First-principles data

SevenNet-0 (machine-learned potential) predicts that InAlO<sub>3</sub> in R3c has a C44 of 71.98 GPa, a Poisson's ratio (Voigt–Reuss–Hill average) of 0.284, an aggregate compressional wave velocity V<sub>P</sub> of 6.723 km/s, a transverse wave speed c<sub>T</sub> in a polycrystalline solid of 3.692 km/s and an elastic Debye temperature θ<sub>D</sub> of 558.5 K.